DFT results

Sr4Ag (space group Fdd2) by r2SCAN meta-GGA -> closest Sr–Ag contact distance 3.14 Å
tetragonal TiTa2Ru5B2 (space group P4/mbm) by r2SCAN meta-GGA -> closest Ru–B contact distance 2.17 Å, closest Ti–Ru contact distance 2.59 Å, closest Ta–B contact distance 2.62 Å
monoclinic Mg2NiBr6 (space group C2/m) by r2SCAN+U+rVV10 -> closest Ni–Br contact distance 2.57 Å, closest Mg–Br contact distance 2.65 Å
Y4RuZn (space group C2/c) by r2SCAN meta-GGA -> closest Y–Ru contact distance 2.73 Å, closest Y–Zn contact distance 3.05 Å
monoclinic Ca3Pt4Ga7 (space group C2/m) by r2SCAN meta-GGA -> closest Pt–Ga contact distance 2.52 Å, closest Ca–Pt contact distance 2.94 Å, closest Ca–Ga contact distance 3.03 Å
Rb4La3PuO8 (space group R-3m) by r2SCAN meta-GGA -> closest Pu–O contact distance 2.41 Å, closest La–O contact distance 2.45 Å, closest Rb–O contact distance 2.97 Å
orthorhombic SrLaPdPt (space group Amm2) by r2SCAN meta-GGA -> closest Pd–Pt contact distance 2.89 Å, closest La–Pt contact distance 3.06 Å, closest Sr–Pd contact distance 3.11 Å
trigonal CsCeCu2As2 (space group P-3m1) by r2SCAN meta-GGA -> closest Cu–As contact distance 2.44 Å, closest Ce–As contact distance 3.10 Å, closest Cs–Cu contact distance 3.76 Å
YPtGe2 (space group Immm) by r2SCAN meta-GGA -> minimum Ge–Ge interatomic distance 2.38 Å, closest Pt–Ge contact distance 2.48 Å, closest Y–Ge contact distance 2.99 Å
hexagonal Ca2IrZn3 (space group P6_3/mmc) by r2SCAN meta-GGA -> minimum Zn–Zn interatomic distance 2.59 Å, closest Ir–Zn contact distance 2.69 Å, closest Ca–Ir contact distance 3.13 Å
Ti3Cu3O (space group Fd-3m) by r2SCAN meta-GGA -> closest Ti–O contact distance 2.09 Å, minimum Cu–Cu interatomic distance 2.42 Å
Ni3Cu3Ga2 (space group Pmmm) by r2SCAN meta-GGA -> closest Ni–Ga contact distance 2.47 Å, closest Ni–Cu contact distance 2.49 Å, minimum Cu–Cu interatomic distance 2.51 Å
monoclinic La2WO6 (space group C2/c) by r2SCAN meta-GGA -> closest W–O contact distance 1.80 Å, closest La–O contact distance 2.32 Å
LaMgIn (space group Imma) by r2SCAN meta-GGA -> minimum Mg–Mg interatomic distance 2.98 Å, closest Mg–In contact distance 3.05 Å, closest La–In contact distance 3.50 Å
monoclinic Gd5As2O10Cl (space group C2/m) by r2SCAN meta-GGA -> closest As–O contact distance 1.76 Å, closest Gd–O contact distance 2.23 Å, closest As–Cl contact distance 3.14 Å
rhombohedral Ba2Pd6AuB (space group R-3m) by r2SCAN meta-GGA -> closest Pd–B contact distance 2.09 Å, closest Pd–Au contact distance 2.76 Å, closest Ba–Pd contact distance 3.18 Å
monoclinic RbNb2PSe10 (space group Pc) by r2SCAN+rVV10 -> closest P–Se contact distance 2.15 Å, minimum Se–Se interatomic distance 2.30 Å, closest Nb–Se contact distance 2.61 Å, closest Rb–Se contact distance 3.52 Å
monoclinic Rb2Zn2OS2 (space group C2/m) by r2SCAN meta-GGA -> closest Zn–O contact distance 1.89 Å, closest Zn–S contact distance 2.39 Å, closest Rb–O contact distance 2.90 Å
triclinic CsHgAsO4 (space group P-1) by r2SCAN meta-GGA -> closest As–O contact distance 1.67 Å, closest Hg–O contact distance 2.09 Å, closest Cs–O contact distance 3.10 Å
rhombohedral AgRuCl6 (space group R-3) by r2SCAN meta-GGA -> closest Ru–Cl contact distance 2.31 Å, closest Ag–Cl contact distance 2.67 Å
Sr2Au9Al3 (space group C2/c) by r2SCAN meta-GGA -> closest Au–Al contact distance 2.65 Å, closest Sr–Au contact distance 3.12 Å
C20H32MnN6O12 (space group P-1) by r2SCAN+rVV10 -> closest H–O contact distance 0.98 Å, closest N–H contact distance 1.05 Å, closest H–C contact distance 1.09 Å, closest C–O contact distance 1.24 Å, closest N–C contact distance 1.33 Å, closest Mn–O contact distance 2.15 Å
orthorhombic BaLa14Y (space group Amm2) by r2SCAN meta-GGA -> minimum La–La interatomic distance 3.71 Å, closest La–Y contact distance 3.74 Å, closest Ba–La contact distance 3.80 Å
orthorhombic La2GeP (space group Cmcm) by r2SCAN+rVV10 -> minimum Ge–Ge interatomic distance 2.71 Å, closest La–P contact distance 2.88 Å